Simulation summary

Formula	Symmetry	System	Method	Remark	Result
AlN	-	point defect Na<sub>Al</sub>, charge +2, spin 1, about C3v symmetry, nucleus: N with 3 Al at 1.89 to 1.92 Å and 1 Na at 2.21 Å, with the most spin, mean of 3 alike	HSE06	the ground state is unsure; may be spin-contaminated	local p-channel spin population (PAW-sphere projection) 0.500 electrons
diffusion of the pair of substitutional S and a vacancy on Al sites along the (112)[1-10] symmetric tilt grain boundary in θ-CuAl2	-	-	r2SCAN	not checked against measurements; the defect's lowest form includes an antisite, and might come apart; a path might leave an antisite behind; a lower path may exist	migration energy along [1-10] 1.47 eV; migration energy along [11-1] 1.47 eV; lowest activation energy for migration along the boundary minus that in the bulk 0.57 eV; migration barrier in the easiest direction minus the bulk's, plus the segregation energy -0.41 eV
COOH* dissociation to COH* + O* at the (100) surface of rhodium	-	-	RPBE//rev-vdW-DF2	-	E<sub>a</sub> from the adsorbed reactant 1.05 eV
cubic Y2O3	Ia-3	N on O's site, net spin 1 μB at charge +4 and 2 μB at charge +3, in a metastable form at charge +3	DD-r2SCAN	it has rearranged away from the named sites; one charge is never the lowest (negative U); such barriers missed their lab check, and real ones can be far lower	nonradiative electron capture barrier in the Marcus approximation, charge state +4 before capture 1.11 eV
a-GaZnO (Ga:Zn = 1:1)	-	Ga atom (bonded to 4 O at 1.83 to 1.86 Å), defect-free, quenched sample 7	r2SCAN	such values missed their lab check; a learned potential made the glass	nuclear quadrupole coupling constant C_Q of ⁷¹Ga -8.0 MHz; quadrupolar asymmetry parameter η<sub>Q</sub> 0.57
monoclinic HfO2	P21/c	Ca on Hf's site next to Nb on Hf's site, charge 0, spin 1/2, about C1 symmetry, nucleus: Nb with 7 O at 1.86 to 2.32 Å, part of the defect, 3.73 Å from the atom with the most spin	DD-PBE0 on HSE06 geometries	transition-metal guests' couplings missed their lab check; this charge is never the stable one	A<sub>iso</sub>(⁹³Nb) -0.90 MHz; anisotropic hyperfine constant b of ⁹³Nb (A∥ = a + 2b) -0.23 MHz
an O vacancy with added Cl near the interface of Al2O3 on cation-terminated In0.5Ga0.5As(001)	-	0.1 Å into the In0.5Ga0.5As from interface 1, the upper cation-terminated (001) face of In0.5Ga0.5As against Al2O3	r2SCAN	one site in one model; includes a wider rearrangement of the stack; its depth differs with its charge; not checked against measurements	E<sub>b</sub>(Cl) at constant q = 0 (vs. free Cl atom, E<sub>b</sub> > 0 means bound) 2.01 eV; E<sub>b</sub>(Cl) at constant q = -1 (vs. free Cl atom, E<sub>b</sub> > 0 means bound) 4.70 eV
pristine NiAl (110) facet	-	Ta atom (in a molecule with no bond to the surface; bonded to 5 N) of intact adsorbed Ta(NMe2)5, coverage 1.08 per nm²	r2SCAN on r2SCAN+rVV10 geometries	-	Ta Bader charge (ground state) 2.55 e
β-Ga<sub>2</sub>O<sub>3</sub>	C2/m	point defect K<sub>Ga</sub>, charge +2, spin 2, on the Ga site with 4 O at a mean 1.84 Å, about C1 symmetry, nucleus: O with 2 Ga at 1.85 to 1.87 Å and 1 K at 2.29 Å, 3.77 Å from the atom with the most spin	r2SCAN on HSE06 geometries	a lower, rearranged state exists; the ground state is unsure; the sign means little, as η is near 1	quadrupolar coupling constant χ of oxygen-17 9.66 MHz
five-coordinate site of GaF<sub>3</sub>(01-12)	-	reaction Ga(Me2amd)2* + F* + H(Me2amd)(g) → Ga(Me2amd)3* + HF(g) (Me2amd = N,N'-dimethylacetamidinate) at a top Ga atom (originally bonded to 5 F), 2.01 nm² cell	rev-vdW-DF2//r2SCAN+rVV10	not checked against measurements; a state may be metastable	energy change on ligand uptake 0.86 eV
non-polar orthorhombic (Pbcn) Hf0.5Zr0.5O2 with S on 6.25% of the anion sites	-	stress-free, one quasi-random Hf16Zr16O60S4 cell	HSE06 on r2SCAN+rVV10 geometries	not checked against measurements	calculated VBM–CBM gap (counting any defect levels) 4.47 eV
monoclinic ZrO<sub>2</sub>	-	nearest-neighbor N<sub>O</sub>–N<sub>O</sub> pair, charge +2, spin 1, on the O site with 3 Zr at a mean 2.09 Å and the O site with 3 Zr at a mean 2.09 Å, about C1 symmetry, nucleus: Zr with 6 O at 2.07 to 2.26 Å and 1 N at 2.28 Å, 2.28 Å from the atom with the most spin	PBEsol on HSE06 geometries	the ground state is unsure; the isotropic part lacks core polarization	anisotropic component (A∥ − A<sub>iso</sub>)/2 of the ⁹¹Zr hyperfine tensor -4.24 MHz
H_i near HfO<sub>2</sub>/Ga-terminated GaAs(001)	-	4.4 Å into the amorphous HfO2 from interface 2, the lower cation-terminated (001) face of GaAs against HfO2, bonded to 1 O at charge +1, bonded to 2 Hf at charge -1	HSE06	one site in one model; one charge is only metastable; includes a wider rearrangement of the stack; this method missed its lab check; includes rebonding	mass-weighted displacement ΔQ between charge states +1 and -1 31.3 amu^½ Å
2×1-reconstructed (100) face of silicon with one hydrogen atom chemisorbed on every dimer atom	-	band of the Si-H stretch of SiH bonded to three Si (6 modes per cell) at the reacting site before the step Si-H* + Ru(EtCp)(dmpd) → Si-Ru(EtCp)* + Hdmpd (dmpd = 2,4-dimethylpentadienyl), 1.2 nm² cell	r2SCAN+rVV10	-	mean harmonic wavenumber weighted by IR intensity 2158 cm^-1; anharmonic vibrational frequency in the Morse approximation 2077 cm^-1; vibrational wavenumber in the harmonic approximation with hydrogen exchanged for deuterium 1552 cm^-1
amorphous In-Ga-Zn oxide (In:Ga:Zn = 3:1:1)	-	O atom (bonded to 4 In; 2.86 Å from the defect) at interstitial H (charge -1; as a hydroxyl; nearest metals Ga at 2.4 Å, Zn at 2.5 Å, In at 2.6 Å, In at 2.8 Å and In at 2.9 Å)	LAK on r2SCAN geometries	such values missed their lab check; a learned potential made the glass; it may ionize in a larger cell; metals trap two of the electrons, and in HSE06 such forms are almost never as stable as charge +1; includes a lasting rearrangement of the glass; the sign means little, as η is near 1	¹⁷O quadrupole coupling constant (C_Q) 2.57 MHz
a shorted capacitor of polar (Pca21) Hf0.5Zr0.5O2 (001) between Ti-ended TiC(111) electrodes	-	8 cation planes thick, ordered alloy, rock-salt TiC strained to fit the film, abrupt single-domain model, polarization counted from cubic fluorite, polarized from bottom to top, with one O moved from the film's outermost layer into the electrode at the top interface, one per 79 Å², neutral cell	r2SCAN+rVV10	this method missed its lab check; an electrode reconstructed; the defect may be spread over several sites; the film became distorted at an interface	E(O moved into electrode) − E(O on its original site) 0.40 eV